We ran r²SCAN shifted to the HSE06 gap on RbBeCmF<sub>6</sub> (P2<sub>1</sub>/m, no. 11) and found that its index of refraction at 43° to the a-axis for a wavelength of 589 nm is 1.48, its n (λ = 589 nm, E at 20° to c) is 1.48 and its n<sub>b</sub>(589 nm) is 1.49.
When C<sub>20</sub>H<sub>22</sub>N<sub>4</sub>O<sub>6</sub> (P-1, no. 2) is calculated with r²SCAN+rVV10 shifted to the HSE06 gap, the n (λ = 589 nm, E at 44° to c) is 1.68, the index of refraction at 47° to the a-axis for a wavelength of 589 nm is 1.88 and the n (λ = 589 nm, E at 47° to c) is 2.16.
We ran r²SCAN shifted to the HSE06 gap on KYCu<sub>2</sub>O<sub>4</sub> (P4/mmm, no. 123) and found that its ordinary index n<sub>o</sub> at 589 nm (E ⊥ c) is 2.87 and its refractive index for 589 nm light polarised parallel to the c-axis is 1.90.
When alpha-LiSiON is calculated with r²SCAN shifted to the HSE06 gap, the real part of the refractive index for E ∥ a at 589 nm is 1.78, the n<sub>b</sub>(589 nm) is 1.76 and the refractive index for 589 nm light polarised parallel to the c-axis is 1.80.
When FeIn<sub>2</sub>AlO<sub>6</sub> (R3, no. 146) is calculated with r²SCAN+U shifted to the HSE06 gap, the ordinary index n<sub>o</sub> at 589 nm (E ⊥ c) is 2.11 and the refractive index for 589 nm light polarised parallel to the c-axis is 2.04.
We ran r²SCAN shifted to the HSE06 gap on Li<sub>7</sub>AsN<sub>4</sub> (P4<sub>2</sub>/nmc, no. 137) and found that its ordinary index n<sub>o</sub> at 589 nm (E ⊥ c) is 2.09 and its refractive index for 589 nm light polarised parallel to the c-axis is 2.06.
We ran r²SCAN shifted to the HSE06 gap on K<sub>2</sub>ZnSi<sub>2</sub>O<sub>6</sub> (C222<sub>1</sub>, no. 20) and found that its real part of the refractive index for E ∥ a at 589 nm is 1.59, its n<sub>b</sub>(589 nm) is 1.60 and its refractive index for 589 nm light polarised parallel to the c-axis is 1.59.
When Mn(IO<sub>3</sub>)<sub>2</sub> (P2<sub>1</sub>, no. 4) is calculated with r²SCAN shifted to the HSE06 gap, the n<sub>b</sub>(589 nm) is 1.91, the index of refraction at 12° to the a-axis for a wavelength of 589 nm is 2.16 and the n (λ = 589 nm, E at 12° to c) is 2.18.
We ran r²SCAN+rVV10 shifted to the HSE06 gap on Cs2PbNp3S8 (R3m) and found that its ordinary index n<sub>o</sub> at 589 nm (E ⊥ c) is 2.48 and its refractive index for 589 nm light polarised parallel to the c-axis is 2.20.
When PbSe2 (C2/m) is calculated with r²SCAN+rVV10 shifted to the HSE06 gap, the n<sub>b</sub>(589 nm) is 3.31, the refractive index for 589 nm light polarised parallel to the c-axis is 3.55 and the RI (589 nm, ⊥ bc plane) is 4.15.
When Sr<sub>3</sub>Sn<sub>2</sub>As<sub>4</sub> (P2<sub>1</sub>/c, no. 14) is calculated with r²SCAN+rVV10 shifted to the HSE06 gap, the index of refraction at 23° to the a-axis for a wavelength of 589 nm is 3.75, the n<sub>b</sub>(589 nm) is 3.85 and the n (λ = 589 nm, E at 44° to c) is 4.22.
When AlMoO<sub>4</sub> (Cmmm, no. 65) is calculated with r²SCAN+U shifted to the HSE06 gap, the real part of the refractive index for E ∥ a at 589 nm is 2.82, the n<sub>b</sub>(589 nm) is 2.33 and the refractive index for 589 nm light polarised parallel to the c-axis is 2.60.
We ran r²SCAN shifted to the HSE06 gap on Rb<sub>3</sub>OsH<sub>7</sub> (Fmm2, no. 42) and found that its real part of the refractive index for E ∥ a at 589 nm is 1.83, its n<sub>b</sub>(589 nm) is 1.87 and its refractive index for 589 nm light polarised parallel to the c-axis is 1.83.
We ran r²SCAN shifted to the HSE06 gap on Sm<sub>2</sub>Ti<sub>2</sub>O<sub>5</sub>S<sub>2</sub> (I4/mmm, no. 139) and found that its ordinary index n<sub>o</sub> at 589 nm (E ⊥ c) is 2.50 and its refractive index for 589 nm light polarised parallel to the c-axis is 2.54.
When C<sub>15</sub>H<sub>14</sub>INO (P2<sub>1</sub>, no. 4) is calculated with r²SCAN+rVV10 shifted to the HSE06 gap, the index of refraction at 39° to the a-axis for a wavelength of 589 nm is 1.77, the n<sub>b</sub>(589 nm) is 1.96 and the n (λ = 589 nm, E at 51° to c) is 2.18.
When CaPbVCl<sub>6</sub> (P-31c, no. 163) is calculated with r²SCAN+U+rVV10 shifted to the HSE06 gap, the ordinary index n<sub>o</sub> at 589 nm (E ⊥ c) is 1.93 and the refractive index for 589 nm light polarised parallel to the c-axis is 1.91.